DFT results

According to HSE06 on r2SCAN geometries, a Ga atom (with a share of the trapped electrons; neighbours O at 1.81 and 1.94 Å; H at 1.82 Å; nearest metal In at 2.61 Å; 1.72 Å from the defect) at an O vacancy holding one H (charge -1; as H on metal; the missing O was bonded to 2 Ga and 1 Zn; nearest metals Ga at 1.7 Å, Ga at 1.8 Å, Zn at 3.1 Å, Zn at 3.3 Å and In at 3.4 Å) in low-density non-crystalline InGaZnO4 (mass density 5.24 g/cm³) (remark: such values missed their lab check; a learned potential made the glass; metals trap two of the electrons, and in HSE06 such forms are almost never as stable as charge +1) has a ⁷¹Ga quadrupole coupling constant (C_Q) of -34.5 MHz and an asymmetry ηQ of the quadrupole coupling tensor of 0.82.